Computed values

Q: What does LDA give for 2H-SiC (B4-type starting model) (remark: doubtful: it includes the strain energy of another functional's geometry)?
A: The total energy with respect to the P3m1 structure is -815.1 meV/atom.